DFT results

CaCu2S2 in #164 by HSEsol -> magnetic moment 0.00 μB/atom